Relaxed structures from a DFT study of these cases:
- a 2-atom Mn cluster on bare wurtzite ZnO(10-10)
- a single Mn adatom on bare wurtzite ZnO(10-10)
- a 3-atom Mn cluster on bare wurtzite ZnO(10-10)
- a 4-atom Mn cluster on bare wurtzite ZnO(10-10)
- a 5-atom Mn cluster on bare wurtzite ZnO(10-10)
- a 6-atom Mn cluster on bare wurtzite ZnO(10-10)

They can include metastable forms and reference structures, such as a clean host or a free molecule. Learned potentials proposed many of the starting structures, and made any amorphous part.

A slab (Mn4O64Zn64, net moment 9.8 μB), relaxed in r2SCAN+rVV10 with the first 64 atoms held:
132
Lattice="12.9027 0 0 0 10.3924 0 0 0 27.8" pbc="T T F"
O 1.607 1.972 2
O 4.833 1.972 2
O 8.059 1.972 2
O 11.284 1.972 2
O 1.607 7.168 2
O 4.833 7.168 2
O 8.059 7.168 2
O 11.284 7.168 2
Zn 1.607 0.163 2.344
Zn 4.833 0.163 2.344
Zn 8.059 0.163 2.344
Zn 11.284 0.163 2.344
Zn 1.607 5.359 2.344
Zn 4.833 5.359 2.344
Zn 8.059 5.359 2.344
Zn 11.284 5.359 2.344
Zn 3.22 2.578 2.815
Zn 6.446 2.578 2.815
Zn 9.671 2.578 2.815
Zn 12.897 2.578 2.815
Zn 3.22 7.774 2.815
Zn 6.446 7.774 2.815
Zn 9.671 7.774 2.815
Zn 12.897 7.774 2.815
O 3.22 4.541 2.964
O 6.446 4.541 2.964
O 9.671 4.541 2.964
O 12.897 4.541 2.964
O 3.22 9.737 2.964
O 6.446 9.737 2.964
O 9.671 9.737 2.964
O 12.897 9.737 2.964
O 3.22 1.941 4.765
O 6.446 1.941 4.765
O 9.671 1.941 4.765
O 12.897 1.941 4.765
O 3.22 7.137 4.765
O 6.446 7.137 4.765
O 9.671 7.137 4.765
O 12.897 7.137 4.765
Zn 3.22 5.179 4.878
Zn 6.446 5.179 4.878
Zn 9.671 5.179 4.878
Zn 12.897 5.179 4.878
Zn 3.22 10.376 4.878
Zn 6.446 10.376 4.878
Zn 9.671 10.376 4.878
Zn 12.897 10.376 4.878
Zn 1.607 2.556 5.675
Zn 4.833 2.556 5.675
Zn 8.059 2.556 5.675
Zn 11.284 2.556 5.675
Zn 1.607 7.752 5.675
Zn 4.833 7.752 5.675
Zn 8.059 7.752 5.675
Zn 11.284 7.752 5.675
O 1.607 4.53 5.758
O 4.833 4.53 5.758
O 8.059 4.53 5.758
O 11.284 4.53 5.758
O 1.607 9.726 5.758
O 4.833 9.726 5.758
O 8.059 9.726 5.758
O 11.284 9.726 5.758
O 1.631 1.949 7.591
O 4.833 1.939 7.558
O 8.059 1.939 7.559
O 11.261 1.948 7.591
Zn 4.78 5.178 7.592
Zn 8.113 5.178 7.592
O 1.599 7.119 7.566
O 11.293 7.119 7.566
O 4.818 7.153 7.571
O 8.075 7.153 7.571
Zn 1.601 10.366 7.635
Zn 4.819 10.374 7.613
Zn 8.073 10.374 7.614
Zn 11.291 10.366 7.635
Zn 1.604 5.135 7.654
Zn 11.288 5.135 7.654
O 6.446 4.548 8.396
Zn 3.193 7.77 8.447
Zn 6.446 7.804 8.383
Zn 9.699 7.771 8.448
Zn 3.261 2.599 8.496
Zn 6.446 2.579 8.469
Zn 9.631 2.598 8.496
Zn 12.898 2.568 8.461
Zn 12.897 7.779 8.45
O 12.897 4.532 8.589
O 3.236 4.565 8.606
O 9.656 4.565 8.606
O 3.231 9.737 8.58
O 9.661 9.738 8.581
O 12.898 9.746 8.587
O 6.446 9.755 8.57
Zn 6.446 5.168 10.185
O 6.444 2.044 10.344
O 6.446 7.153 10.32
Zn 3.16 0.061 10.433
Zn 6.445 0.114 10.372
Zn 9.733 0.061 10.435
O 12.897 1.946 10.404
O 3.286 2.013 10.416
O 9.606 2.013 10.416
O 3.215 7.114 10.38
O 9.675 7.114 10.38
O 12.897 7.139 10.379
Zn 3.275 5.125 10.547
Zn 9.617 5.126 10.547
Zn 12.898 5.166 10.533
Zn 12.898 10.373 10.54
Zn 4.824 7.909 10.93
Zn 8.067 7.912 10.931
Zn 1.62 2.764 11.009
Zn 11.272 2.764 11.008
Zn 1.604 7.952 10.993
Zn 11.287 7.952 10.993
O 1.634 4.583 11.353
O 4.987 4.608 11.387
O 7.906 4.606 11.386
O 11.258 4.583 11.353
O 1.637 9.769 11.355
O 4.835 9.751 11.356
O 8.056 9.754 11.357
O 11.257 9.768 11.355
Zn 4.856 2.589 11.511
Zn 8.032 2.589 11.505
Mn 6.447 4.381 12.788
Mn 4.996 0.396 12.991
Mn 7.882 0.399 12.991
Mn 6.436 2.189 14.242

A slab (Mn4O64Zn64), relaxed in r2SCAN+rVV10 with the first 64 atoms held:
132
Lattice="12.9027 0 0 0 10.3924 0 0 0 27.8" pbc="T T F"
O 1.607 1.972 2
O 4.833 1.972 2
O 8.059 1.972 2
O 11.284 1.972 2
O 1.607 7.168 2
O 4.833 7.168 2
O 8.059 7.168 2
O 11.284 7.168 2
Zn 1.607 0.163 2.344
Zn 4.833 0.163 2.344
Zn 8.059 0.163 2.344
Zn 11.284 0.163 2.344
Zn 1.607 5.359 2.344
Zn 4.833 5.359 2.344
Zn 8.059 5.359 2.344
Zn 11.284 5.359 2.344
Zn 3.22 2.578 2.815
Zn 6.446 2.578 2.815
Zn 9.671 2.578 2.815
Zn 12.897 2.578 2.815
Zn 3.22 7.774 2.815
Zn 6.446 7.774 2.815
Zn 9.671 7.774 2.815
Zn 12.897 7.774 2.815
O 3.22 4.541 2.964
O 6.446 4.541 2.964
O 9.671 4.541 2.964
O 12.897 4.541 2.964
O 3.22 9.737 2.964
O 6.446 9.737 2.964
O 9.671 9.737 2.964
O 12.897 9.737 2.964
O 3.22 1.941 4.765
O 6.446 1.941 4.765
O 9.671 1.941 4.765
O 12.897 1.941 4.765
O 3.22 7.137 4.765
O 6.446 7.137 4.765
O 9.671 7.137 4.765
O 12.897 7.137 4.765
Zn 3.22 5.179 4.878
Zn 6.446 5.179 4.878
Zn 9.671 5.179 4.878
Zn 12.897 5.179 4.878
Zn 3.22 10.376 4.878
Zn 6.446 10.376 4.878
Zn 9.671 10.376 4.878
Zn 12.897 10.376 4.878
Zn 1.607 2.556 5.675
Zn 4.833 2.556 5.675
Zn 8.059 2.556 5.675
Zn 11.284 2.556 5.675
Zn 1.607 7.752 5.675
Zn 4.833 7.752 5.675
Zn 8.059 7.752 5.675
Zn 11.284 7.752 5.675
O 1.607 4.53 5.758
O 4.833 4.53 5.758
O 8.059 4.53 5.758
O 11.284 4.53 5.758
O 1.607 9.726 5.758
O 4.833 9.726 5.758
O 8.059 9.726 5.758
O 11.284 9.726 5.758
O 8.067 1.932 7.548
O 11.276 1.933 7.548
O 1.586 1.943 7.58
O 4.855 1.943 7.58
Zn 1.614 5.145 7.641
Zn 4.825 5.145 7.641
Zn 8.043 5.152 7.632
Zn 11.3 5.152 7.632
O 1.616 7.129 7.559
O 4.824 7.129 7.559
O 8.047 7.135 7.559
O 11.296 7.135 7.559
Zn 1.609 10.367 7.638
Zn 4.831 10.367 7.638
Zn 8.064 10.368 7.624
Zn 11.28 10.369 7.624
Zn 9.671 7.723 8.433
Zn 0.007 7.76 8.439
Zn 3.22 7.787 8.441
Zn 6.434 7.76 8.439
Zn 3.22 2.566 8.456
Zn 6.493 2.588 8.496
Zn 9.671 2.619 8.476
Zn 12.85 2.587 8.496
O 0.002 4.548 8.546
O 6.438 4.548 8.546
O 9.671 4.58 8.511
O 3.22 4.529 8.556
O 3.22 9.748 8.577
O 6.459 9.726 8.559
O 9.672 9.692 8.559
O 12.884 9.726 8.559
O 9.672 1.969 10.291
Zn 0.053 0.026 10.427
Zn 6.388 0.026 10.427
Zn 9.671 0.057 10.362
O 3.22 1.943 10.386
O 6.496 1.963 10.392
O 12.849 1.963 10.392
O 0.009 7.117 10.358
O 3.22 7.137 10.354
O 6.431 7.117 10.357
O 9.671 7.102 10.363
Zn 6.466 5.11 10.501
Zn 9.671 5.051 10.472
Zn 12.875 5.11 10.502
Zn 3.22 5.16 10.498
Zn 3.221 10.376 10.538
Zn 1.58 2.756 10.988
Zn 4.862 2.755 10.987
Zn 8.053 7.846 10.969
Zn 11.29 7.848 10.969
Zn 1.613 7.94 10.98
Zn 4.827 7.94 10.98
O 8.063 4.517 11.306
O 11.279 4.517 11.309
O 1.609 4.572 11.323
O 4.83 4.572 11.322
O 8.046 9.71 11.342
O 11.298 9.711 11.343
O 1.588 9.752 11.348
O 4.853 9.752 11.348
Zn 8.108 2.614 11.458
Zn 11.236 2.614 11.455
Mn 8.27 0.325 12.99
Mn 11.07 0.327 12.988
Mn 9.67 2.534 13.65
Mn 9.671 0.58 15.269

A slab (Mn4O64Zn64), relaxed in r2SCAN+rVV10 with the first 64 atoms held:
132
Lattice="12.9027 0 0 0 10.3924 0 0 0 27.8" pbc="T T F"
O 1.607 1.972 2
O 4.833 1.972 2
O 8.059 1.972 2
O 11.284 1.972 2
O 1.607 7.168 2
O 4.833 7.168 2
O 8.059 7.168 2
O 11.284 7.168 2
Zn 1.607 0.163 2.344
Zn 4.833 0.163 2.344
Zn 8.059 0.163 2.344
Zn 11.284 0.163 2.344
Zn 1.607 5.359 2.344
Zn 4.833 5.359 2.344
Zn 8.059 5.359 2.344
Zn 11.284 5.359 2.344
Zn 3.22 2.578 2.815
Zn 6.446 2.578 2.815
Zn 9.671 2.578 2.815
Zn 12.897 2.578 2.815
Zn 3.22 7.774 2.815
Zn 6.446 7.774 2.815
Zn 9.671 7.774 2.815
Zn 12.897 7.774 2.815
O 3.22 4.541 2.964
O 6.446 4.541 2.964
O 9.671 4.541 2.964
O 12.897 4.541 2.964
O 3.22 9.737 2.964
O 6.446 9.737 2.964
O 9.671 9.737 2.964
O 12.897 9.737 2.964
O 3.22 1.941 4.765
O 6.446 1.941 4.765
O 9.671 1.941 4.765
O 12.897 1.941 4.765
O 3.22 7.137 4.765
O 6.446 7.137 4.765
O 9.671 7.137 4.765
O 12.897 7.137 4.765
Zn 3.22 5.179 4.878
Zn 6.446 5.179 4.878
Zn 9.671 5.179 4.878
Zn 12.897 5.179 4.878
Zn 3.22 10.376 4.878
Zn 6.446 10.376 4.878
Zn 9.671 10.376 4.878
Zn 12.897 10.376 4.878
Zn 1.607 2.556 5.675
Zn 4.833 2.556 5.675
Zn 8.059 2.556 5.675
Zn 11.284 2.556 5.675
Zn 1.607 7.752 5.675
Zn 4.833 7.752 5.675
Zn 8.059 7.752 5.675
Zn 11.284 7.752 5.675
O 1.607 4.53 5.758
O 4.833 4.53 5.758
O 8.059 4.53 5.758
O 11.284 4.53 5.758
O 1.607 9.726 5.758
O 4.833 9.726 5.758
O 8.059 9.726 5.758
O 11.284 9.726 5.758
O 1.609 7.131 7.542
O 4.832 7.128 7.541
O 1.598 1.933 7.558
O 4.841 1.932 7.558
O 8.06 1.923 7.561
O 11.284 1.928 7.562
Zn 1.609 5.166 7.637
Zn 4.833 5.163 7.638
Zn 8.056 5.171 7.642
Zn 11.288 5.172 7.642
O 8.043 7.148 7.581
O 11.302 7.148 7.582
Zn 8.063 10.337 7.647
Zn 11.27 10.342 7.639
Zn 1.594 10.356 7.619
Zn 4.851 10.354 7.621
Zn 3.22 2.574 8.425
Zn 6.452 2.587 8.439
Zn 9.671 2.58 8.442
Zn 12.893 2.597 8.435
O 3.22 4.523 8.537
Zn 0.04 7.756 8.501
Zn 3.221 7.767 8.46
Zn 6.402 7.758 8.497
Zn 9.672 7.774 8.457
O 3.223 9.743 8.51
O 12.897 9.729 8.541
O 6.446 4.542 8.557
O 9.672 4.541 8.551
O 12.9 4.551 8.562
O 6.439 9.73 8.566
O 9.671 9.737 8.582
O 3.215 1.894 10.332
O 3.223 7.171 10.29
O 6.445 1.919 10.351
O 9.675 1.927 10.362
O 12.9 1.933 10.35
O 0.066 7.17 10.408
O 6.385 7.157 10.395
O 9.674 7.157 10.384
Zn 3.231 10.309 10.374
Zn 12.846 10.357 10.421
Zn 0.013 5.199 10.512
Zn 3.223 5.217 10.451
Zn 6.435 5.184 10.504
Zn 9.672 5.187 10.498
Zn 6.47 10.338 10.469
Zn 9.67 10.348 10.542
Zn 4.819 2.738 10.95
Zn 1.623 2.756 10.95
Zn 8.055 2.76 10.953
Zn 11.287 2.771 10.952
Zn 8.023 7.923 11
Zn 11.321 7.927 10.999
O 4.813 4.546 11.309
O 1.633 4.56 11.321
O 8.056 4.568 11.308
O 11.293 4.578 11.308
O 1.59 9.797 11.303
O 8.047 9.743 11.358
O 11.301 9.75 11.359
O 4.829 9.835 11.384
Zn 1.681 7.634 11.454
Zn 4.794 7.556 11.482
Mn 4.345 9.403 13.161
Mn 1.763 9.558 13.169
Mn 3.263 7.135 13.599
Mn 2.544 8.741 15.497

A slab (Mn4O64Zn64), relaxed in r2SCAN+rVV10 with the first 64 atoms held:
132
Lattice="12.9027 0 0 0 10.3924 0 0 0 27.8" pbc="T T F"
O 1.607 1.972 2
O 4.833 1.972 2
O 8.059 1.972 2
O 11.284 1.972 2
O 1.607 7.168 2
O 4.833 7.168 2
O 8.059 7.168 2
O 11.284 7.168 2
Zn 1.607 0.163 2.344
Zn 4.833 0.163 2.344
Zn 8.059 0.163 2.344
Zn 11.284 0.163 2.344
Zn 1.607 5.359 2.344
Zn 4.833 5.359 2.344
Zn 8.059 5.359 2.344
Zn 11.284 5.359 2.344
Zn 3.22 2.578 2.815
Zn 6.446 2.578 2.815
Zn 9.671 2.578 2.815
Zn 12.897 2.578 2.815
Zn 3.22 7.774 2.815
Zn 6.446 7.774 2.815
Zn 9.671 7.774 2.815
Zn 12.897 7.774 2.815
O 3.22 4.541 2.964
O 6.446 4.541 2.964
O 9.671 4.541 2.964
O 12.897 4.541 2.964
O 3.22 9.737 2.964
O 6.446 9.737 2.964
O 9.671 9.737 2.964
O 12.897 9.737 2.964
O 3.22 1.941 4.765
O 6.446 1.941 4.765
O 9.671 1.941 4.765
O 12.897 1.941 4.765
O 3.22 7.137 4.765
O 6.446 7.137 4.765
O 9.671 7.137 4.765
O 12.897 7.137 4.765
Zn 3.22 5.179 4.878
Zn 6.446 5.179 4.878
Zn 9.671 5.179 4.878
Zn 12.897 5.179 4.878
Zn 3.22 10.376 4.878
Zn 6.446 10.376 4.878
Zn 9.671 10.376 4.878
Zn 12.897 10.376 4.878
Zn 1.607 2.556 5.675
Zn 4.833 2.556 5.675
Zn 8.059 2.556 5.675
Zn 11.284 2.556 5.675
Zn 1.607 7.752 5.675
Zn 4.833 7.752 5.675
Zn 8.059 7.752 5.675
Zn 11.284 7.752 5.675
O 1.607 4.53 5.758
O 4.833 4.53 5.758
O 8.059 4.53 5.758
O 11.284 4.53 5.758
O 1.607 9.726 5.758
O 4.833 9.726 5.758
O 8.059 9.726 5.758
O 11.284 9.726 5.758
O 11.285 7.12 7.529
O 1.616 1.939 7.569
O 4.833 1.92 7.579
O 8.05 1.939 7.569
O 11.284 1.95 7.568
Zn 1.618 5.169 7.636
Zn 4.833 5.171 7.641
Zn 8.049 5.168 7.636
Zn 11.284 5.158 7.633
O 1.614 7.143 7.569
O 8.052 7.143 7.569
O 4.834 7.158 7.601
Zn 1.652 10.361 7.614
Zn 8.013 10.361 7.614
Zn 11.284 10.38 7.578
Zn 4.833 10.332 7.675
Zn 0 2.622 8.428
Zn 9.666 2.622 8.428
Zn 3.224 2.582 8.469
Zn 6.442 2.582 8.47
Zn 9.699 7.734 8.461
Zn 12.87 7.734 8.461
Zn 3.202 7.78 8.491
Zn 6.466 7.78 8.492
O -0.001 9.714 8.456
O 9.667 9.714 8.455
O 3.224 4.546 8.568
O 6.442 4.546 8.569
O 0 4.564 8.552
O 9.667 4.564 8.552
O 3.205 9.749 8.641
O 6.461 9.749 8.64
Zn 9.726 0.006 10.235
Zn 12.844 0.007 10.235
O 0 1.947 10.336
O 9.667 1.946 10.336
O 9.752 7.17 10.339
O 12.818 7.172 10.339
O 3.196 1.925 10.405
O 6.47 1.925 10.405
O 3.175 7.199 10.44
O 6.495 7.199 10.441
Zn 3.215 5.206 10.504
Zn 6.454 5.205 10.505
Zn 9.7 5.204 10.494
Zn 12.869 5.205 10.494
Zn 3.179 10.356 10.582
Zn 6.486 10.357 10.581
Zn 1.59 2.799 10.994
Zn 4.833 2.755 10.975
Zn 8.076 2.797 10.997
Zn 4.835 7.955 11.02
Zn 11.284 2.714 11.055
Zn 1.507 7.84 11.144
Zn 8.162 7.839 11.148
O 11.285 4.537 11.33
O 1.593 4.611 11.321
O 4.834 4.575 11.296
O 8.075 4.609 11.322
O 11.284 9.837 11.348
O 1.43 9.771 11.437
O 4.832 9.778 11.376
O 8.234 9.773 11.433
Zn 11.284 7.66 11.531
Mn 9.663 9.681 12.84
Mn 12.896 9.678 12.841
Mn 11.275 7.97 14.108
Mn 11.278 0.124 14.777

A slab (Mn4O64Zn64), relaxed in r2SCAN+rVV10 with the first 64 atoms held:
132
Lattice="12.9027 0 0 0 10.3924 0 0 0 27.8" pbc="T T F"
O 1.607 1.972 2
O 4.833 1.972 2
O 8.059 1.972 2
O 11.284 1.972 2
O 1.607 7.168 2
O 4.833 7.168 2
O 8.059 7.168 2
O 11.284 7.168 2
Zn 1.607 0.163 2.344
Zn 4.833 0.163 2.344
Zn 8.059 0.163 2.344
Zn 11.284 0.163 2.344
Zn 1.607 5.359 2.344
Zn 4.833 5.359 2.344
Zn 8.059 5.359 2.344
Zn 11.284 5.359 2.344
Zn 3.22 2.578 2.815
Zn 6.446 2.578 2.815
Zn 9.671 2.578 2.815
Zn 12.897 2.578 2.815
Zn 3.22 7.774 2.815
Zn 6.446 7.774 2.815
Zn 9.671 7.774 2.815
Zn 12.897 7.774 2.815
O 3.22 4.541 2.964
O 6.446 4.541 2.964
O 9.671 4.541 2.964
O 12.897 4.541 2.964
O 3.22 9.737 2.964
O 6.446 9.737 2.964
O 9.671 9.737 2.964
O 12.897 9.737 2.964
O 3.22 1.941 4.765
O 6.446 1.941 4.765
O 9.671 1.941 4.765
O 12.897 1.941 4.765
O 3.22 7.137 4.765
O 6.446 7.137 4.765
O 9.671 7.137 4.765
O 12.897 7.137 4.765
Zn 3.22 5.179 4.878
Zn 6.446 5.179 4.878
Zn 9.671 5.179 4.878
Zn 12.897 5.179 4.878
Zn 3.22 10.376 4.878
Zn 6.446 10.376 4.878
Zn 9.671 10.376 4.878
Zn 12.897 10.376 4.878
Zn 1.607 2.556 5.675
Zn 4.833 2.556 5.675
Zn 8.059 2.556 5.675
Zn 11.284 2.556 5.675
Zn 1.607 7.752 5.675
Zn 4.833 7.752 5.675
Zn 8.059 7.752 5.675
Zn 11.284 7.752 5.675
O 1.607 4.53 5.758
O 4.833 4.53 5.758
O 8.059 4.53 5.758
O 11.284 4.53 5.758
O 1.607 9.726 5.758
O 4.833 9.726 5.758
O 8.059 9.726 5.758
O 11.284 9.726 5.758
O 1.613 1.938 7.555
O 11.281 1.939 7.558
O 4.806 1.953 7.595
O 8.088 1.955 7.598
Zn 1.67 5.176 7.592
Zn 11.225 5.173 7.593
O 1.629 7.15 7.566
O 4.837 7.125 7.568
O 8.051 7.121 7.566
O 11.266 7.148 7.567
Zn 1.63 10.375 7.612
Zn 4.836 10.37 7.64
Zn 8.049 10.373 7.634
Zn 11.265 10.377 7.61
Zn 4.835 5.139 7.655
Zn 8.056 5.136 7.655
O 12.899 4.534 8.361
Zn 6.445 7.782 8.45
Zn 12.899 7.789 8.382
Zn 3.172 2.594 8.522
Zn 6.445 2.572 8.465
Zn 9.723 2.593 8.525
Zn 12.901 2.566 8.481
Zn 3.241 7.774 8.461
Zn 9.648 7.769 8.452
O 12.897 9.742 8.535
O 6.445 4.536 8.583
O 3.21 4.563 8.602
O 9.682 4.561 8.603
O 3.212 9.742 8.587
O 6.446 9.748 8.585
O 9.676 9.737 8.571
Zn 0.001 5.127 10.152
Zn 12.893 0.109 10.325
O 12.901 2.026 10.344
O 12.901 7.126 10.305
Zn 9.617 0.063 10.422
O 3.134 2.021 10.439
O 6.449 1.953 10.407
O 3.22 7.112 10.384
O 6.444 7.145 10.377
O 9.665 7.115 10.38
Zn 3.262 0.073 10.452
O 9.765 2.011 10.451
Zn 9.728 5.12 10.55
Zn 6.446 5.167 10.531
Zn 6.445 10.378 10.541
Zn 3.162 5.116 10.552
Zn 4.809 2.757 11.01
Zn 8.086 2.757 11.01
Zn 1.603 7.87 10.979
Zn 11.289 7.873 10.951
Zn 4.829 7.955 10.988
Zn 8.056 7.956 10.988
O 4.811 4.581 11.346
O 8.083 4.58 11.344
O 1.588 9.73 11.326
O 11.29 9.736 11.323
O 4.802 9.771 11.346
O 1.455 4.612 11.366
O 11.436 4.609 11.356
O 8.093 9.774 11.354
Zn 1.56 2.572 11.624
Zn 11.364 2.569 11.579
Mn 12.889 4.66 12.785
Mn 1.24 0.253 13.006
Mn 11.461 0.184 13.064
Mn 12.88 2.343 13.86

A slab (Mn4O64Zn64, net moment 10 μB), relaxed in r2SCAN+rVV10 with the first 64 atoms held:
132
Lattice="12.9027 0 0 0 10.3924 0 0 0 27.8" pbc="T T F"
O 1.607 1.972 2
O 4.833 1.972 2
O 8.059 1.972 2
O 11.284 1.972 2
O 1.607 7.168 2
O 4.833 7.168 2
O 8.059 7.168 2
O 11.284 7.168 2
Zn 1.607 0.163 2.344
Zn 4.833 0.163 2.344
Zn 8.059 0.163 2.344
Zn 11.284 0.163 2.344
Zn 1.607 5.359 2.344
Zn 4.833 5.359 2.344
Zn 8.059 5.359 2.344
Zn 11.284 5.359 2.344
Zn 3.22 2.578 2.815
Zn 6.446 2.578 2.815
Zn 9.671 2.578 2.815
Zn 12.897 2.578 2.815
Zn 3.22 7.774 2.815
Zn 6.446 7.774 2.815
Zn 9.671 7.774 2.815
Zn 12.897 7.774 2.815
O 3.22 4.541 2.964
O 6.446 4.541 2.964
O 9.671 4.541 2.964
O 12.897 4.541 2.964
O 3.22 9.737 2.964
O 6.446 9.737 2.964
O 9.671 9.737 2.964
O 12.897 9.737 2.964
O 3.22 1.941 4.765
O 6.446 1.941 4.765
O 9.671 1.941 4.765
O 12.897 1.941 4.765
O 3.22 7.137 4.765
O 6.446 7.137 4.765
O 9.671 7.137 4.765
O 12.897 7.137 4.765
Zn 3.22 5.179 4.878
Zn 6.446 5.179 4.878
Zn 9.671 5.179 4.878
Zn 12.897 5.179 4.878
Zn 3.22 10.376 4.878
Zn 6.446 10.376 4.878
Zn 9.671 10.376 4.878
Zn 12.897 10.376 4.878
Zn 1.607 2.556 5.675
Zn 4.833 2.556 5.675
Zn 8.059 2.556 5.675
Zn 11.284 2.556 5.675
Zn 1.607 7.752 5.675
Zn 4.833 7.752 5.675
Zn 8.059 7.752 5.675
Zn 11.284 7.752 5.675
O 1.607 4.53 5.758
O 4.833 4.53 5.758
O 8.059 4.53 5.758
O 11.284 4.53 5.758
O 1.607 9.726 5.758
O 4.833 9.726 5.758
O 8.059 9.726 5.758
O 11.284 9.726 5.758
O 1.631 1.949 7.59
O 4.833 1.94 7.558
O 8.059 1.94 7.558
O 11.261 1.949 7.59
Zn 4.78 5.178 7.592
Zn 8.112 5.178 7.593
O 1.6 7.12 7.567
O 11.292 7.12 7.567
O 4.818 7.152 7.572
O 8.074 7.152 7.572
Zn 1.601 10.367 7.635
Zn 4.819 10.375 7.613
Zn 8.073 10.375 7.614
Zn 11.291 10.367 7.635
Zn 1.604 5.136 7.653
Zn 11.288 5.136 7.654
O 6.446 4.549 8.398
Zn 3.194 7.77 8.448
Zn 6.446 7.803 8.384
Zn 9.697 7.77 8.449
Zn 3.261 2.599 8.496
Zn 6.446 2.579 8.471
Zn 9.631 2.599 8.496
Zn 12.897 2.569 8.461
Zn 12.897 7.78 8.45
O 12.897 4.533 8.588
O 3.235 4.566 8.605
O 9.657 4.566 8.605
O 3.23 9.737 8.579
O 9.661 9.737 8.58
O 12.897 9.745 8.586
O 6.446 9.755 8.568
Zn 6.446 5.168 10.186
O 6.445 2.043 10.346
O 6.446 7.154 10.324
Zn 3.16 0.061 10.433
Zn 6.445 0.113 10.371
Zn 9.732 0.061 10.435
O 12.897 1.947 10.403
O 3.284 2.013 10.414
O 9.608 2.012 10.414
O 3.217 7.115 10.381
O 9.674 7.116 10.382
O 12.897 7.14 10.378
Zn 3.275 5.126 10.547
Zn 9.617 5.127 10.547
Zn 12.897 5.167 10.532
Zn 12.897 10.373 10.539
Zn 4.824 7.91 10.935
Zn 8.067 7.913 10.935
Zn 1.62 2.764 11.009
Zn 11.272 2.764 11.009
Zn 1.604 7.952 10.993
Zn 11.287 7.951 10.993
O 1.634 4.584 11.352
O 4.986 4.608 11.387
O 7.907 4.608 11.386
O 11.258 4.585 11.352
O 1.637 9.768 11.355
O 4.835 9.75 11.357
O 8.056 9.753 11.358
O 11.256 9.767 11.355
Zn 4.856 2.589 11.509
Zn 8.034 2.589 11.505
Mn 6.447 4.378 12.789
Mn 4.996 0.399 12.991
Mn 7.884 0.401 12.992
Mn 6.438 2.188 14.24

A slab (Mn4O64Zn64), relaxed in r2SCAN+rVV10 with the first 64 atoms held:
132
Lattice="12.9027 0 0 0 10.3924 0 0 0 27.8" pbc="T T F"
O 1.607 1.972 2
O 4.833 1.972 2
O 8.059 1.972 2
O 11.284 1.972 2
O 1.607 7.168 2
O 4.833 7.168 2
O 8.059 7.168 2
O 11.284 7.168 2
Zn 1.607 0.163 2.344
Zn 4.833 0.163 2.344
Zn 8.059 0.163 2.344
Zn 11.284 0.163 2.344
Zn 1.607 5.359 2.344
Zn 4.833 5.359 2.344
Zn 8.059 5.359 2.344
Zn 11.284 5.359 2.344
Zn 3.22 2.578 2.815
Zn 6.446 2.578 2.815
Zn 9.671 2.578 2.815
Zn 12.897 2.578 2.815
Zn 3.22 7.774 2.815
Zn 6.446 7.774 2.815
Zn 9.671 7.774 2.815
Zn 12.897 7.774 2.815
O 3.22 4.541 2.964
O 6.446 4.541 2.964
O 9.671 4.541 2.964
O 12.897 4.541 2.964
O 3.22 9.737 2.964
O 6.446 9.737 2.964
O 9.671 9.737 2.964
O 12.897 9.737 2.964
O 3.22 1.941 4.765
O 6.446 1.941 4.765
O 9.671 1.941 4.765
O 12.897 1.941 4.765
O 3.22 7.137 4.765
O 6.446 7.137 4.765
O 9.671 7.137 4.765
O 12.897 7.137 4.765
Zn 3.22 5.179 4.878
Zn 6.446 5.179 4.878
Zn 9.671 5.179 4.878
Zn 12.897 5.179 4.878
Zn 3.22 10.376 4.878
Zn 6.446 10.376 4.878
Zn 9.671 10.376 4.878
Zn 12.897 10.376 4.878
Zn 1.607 2.556 5.675
Zn 4.833 2.556 5.675
Zn 8.059 2.556 5.675
Zn 11.284 2.556 5.675
Zn 1.607 7.752 5.675
Zn 4.833 7.752 5.675
Zn 8.059 7.752 5.675
Zn 11.284 7.752 5.675
O 1.607 4.53 5.758
O 4.833 4.53 5.758
O 8.059 4.53 5.758
O 11.284 4.53 5.758
O 1.607 9.726 5.758
O 4.833 9.726 5.758
O 8.059 9.726 5.758
O 11.284 9.726 5.758
O 4.848 1.925 7.54
O 1.608 1.946 7.563
O 8.033 1.947 7.575
O 11.28 1.938 7.572
Zn 1.588 5.164 7.627
Zn 4.843 5.184 7.61
Zn 8.059 5.162 7.642
Zn 11.286 5.169 7.65
O 1.606 7.13 7.552
O 4.831 7.145 7.555
O 8.047 7.142 7.586
O 11.315 7.149 7.59
Zn 11.273 10.349 7.638
Zn 1.585 10.37 7.611
Zn 4.856 10.354 7.611
Zn 8.072 10.363 7.631
Zn 3.255 2.581 8.442
Zn 12.9 2.597 8.448
Zn 6.406 2.592 8.501
Zn 9.655 2.576 8.455
O 3.229 4.539 8.494
Zn 3.208 7.75 8.482
Zn 0.048 7.755 8.536
Zn 6.414 7.752 8.502
Zn 9.682 7.783 8.452
O 3.219 9.718 8.472
O 6.454 9.72 8.534
O 12.896 9.73 8.54
O 9.669 4.541 8.56
O 6.431 4.561 8.561
O 12.899 4.555 8.578
O 9.668 9.747 8.579
Zn 3.203 0.006 10.279
O 3.251 1.948 10.303
O 3.233 7.105 10.323
Zn 6.53 0.033 10.384
O 9.654 1.94 10.384
O 12.894 1.939 10.367
O 6.399 1.975 10.385
Zn 3.21 5.125 10.366
O 6.355 7.124 10.425
O 9.681 7.156 10.38
Zn 12.838 10.358 10.422
Zn 6.403 5.123 10.475
Zn 0.029 5.201 10.535
Zn 9.66 5.184 10.507
O 0.107 7.179 10.456
Zn 9.666 10.355 10.543
Zn 1.645 2.719 10.974
Zn 8.024 2.765 10.988
Zn 11.279 2.78 10.954
Zn 8.02 7.906 10.969
Zn 11.336 7.915 11.005
O 4.855 9.733 11.195
O 1.654 4.539 11.324
O 8.031 4.589 11.322
O 11.292 4.59 11.308
O 8.028 9.727 11.332
O 11.292 9.743 11.347
O 1.611 9.825 11.254
O 4.796 4.396 11.384
Mn 4.732 7.819 11.412
Zn 4.78 2.396 11.589
Zn 1.693 7.632 11.586
Zn 4.431 5.527 12.877
Mn 4.594 0.103 12.985
Mn 2.053 9.845 13.089
Mn 3.364 7.731 13.641
